First-principles data

wurtzite AlN (P63mc), Mg on Al's site next to Zr on Al's site, charge 0 / r2SCAN meta-GGA / net Bader charge of one nitrogen atom located 3.5 Å from the centre of the defect -2.22 e / net Bader charge of one aluminum atom located 3.7 Å from the centre of the defect 2.40 e / average partial charge from Bader analysis of 2 aluminum atoms 4.1 Å away from the defect center 2.40 e / net Bader charge of one nitrogen atom located 4.3 Å from the centre of the defect -2.40 e / average partial charge from Bader analysis of 2 aluminum atoms 4.3 Å away from the defect center 2.40 e
Si2N2O (Cmc21), C on N's site next to a vacancy of N, charge +2 / r2SCAN meta-GGA / net Bader charge of one nitrogen atom located 4.2 Å from the centre of the defect -2.29 e / net Bader charge of one nitrogen atom located 5.7 Å from the centre of the defect -2.31 e
hydroxylated monoclinic ZrO2(-111), with 4.5 bridging OH per nm², N atom (bonded to 2 C and Si) of intact adsorbed SiH3(NiPr2), coverage 0.75 per nm² / r2SCAN on r2SCAN+rVV10 geometries (remark: a bond of the surface opens) / Bader charge on N in the ground state -1.49 e / final-state Bader charge of N, including the core-hole charge -1.31 e / core-hole-induced increase in the adsorbate's Bader electron count (overestimates CT) 0.18
pristine p(2×2)-reconstructed Ge(100) with buckled dimers, N atom (bonded to 3 H, and to Ge of the surface) of intact adsorbed NH3, θ = 0.78 nm⁻² / r2SCAN on r2SCAN+rVV10 geometries / Bader charge on N in the ground state -1.25 e / final-state Bader charge of N, including the core-hole charge -1.31 e / core-hole-induced increase in the adsorbate's Bader electron count (overestimates CT) 0.30
α-cristobalite SiO2(101) with 4.9 NH2 per nm², surface N atom (bonded to H, and to C of the adsorbate; 2.0 Å above the adsorbate-free surface's top heavy atom) beside reacted CO (turned into CH2NO (with NH2 from the slab, on Si)), coverage 0.61 per nm² / r2SCAN on r2SCAN+rVV10 geometries (remark: one of several forms of this termination; the surface is metastable, as it has a lower form; other products may be lower) / Bader charge on N in the ground state -1.27 e
GaN(10-10), with one NH2 on each top Ga and one H on each top N, N atom (in C6H18HfN3; bonded to 2 C and Hf; one of 3 alike) of the adsorbed product of the step N-H* + Hf(NMe2)4 → N-Hf(NMe2)3* + HNMe2, coverage 1.01 per nm² / r2SCAN on r2SCAN+rVV10 geometries (remark: the product may have lower forms) / Bader charge on N in the ground state -1.30 e / final-state Bader charge of N, including the core-hole charge -1.20 e / core-hole-induced increase in the adsorbate's Bader electron count (overestimates CT) 0.16 / CLS_max − CLS_min for N 1s over like atoms (initial state) 0.31 eV
NH₂- and NH-covered beta-phase Si₃N₄(0001) (6.0 and 6.0 per nm², respectively), surface N atom (bonded to 2 H and Si, and to Cr of the adsorbate; donating an H bond to N; level with the adsorbate-free surface's top heavy atom) beside the adsorbed product of the step Cr(CO)6 → Cr(CO)5* + CO, θ = 0.67 nm⁻² / r2SCAN on r2SCAN+rVV10 geometries (remark: the product may have lower forms) / Bader charge on N in the ground state -1.59 e / final-state Bader charge of N, including the core-hole charge -1.45 e
monoclinic HfO2(010) between TiN(001) electrodes, N atom (bonded to 4 Ti at 1.97 to 2.23 Å and 1 La at 2.36 Å; bonded to the added La; in the electrode's outer plane) at La on Ti's site (1.0 Å outside the electrode's outer plane) in a stack / r2SCAN meta-GGA (remark: one small model of the interface; the stack has a lower, rebuilt form; includes a wider rearrangement of the stack) / Bader charge on N in the ground state -1.69 e
Si (Fd-3m), cleavage through a sheet of interstitial N in the (111) plane, 1.95 N per nm² or 1 per 4 primitive cells of the plane, neutral cell, cut between atomic planes 2.36 Å apart, with N on the relaxed surface after cleaving / r2SCAN meta-GGA / Bader charge on N -2.32 e / height of nitrogen relative to the outermost substrate atom -1.99 angstrom / atomic magnetic moment of nitrogen 0.06 μB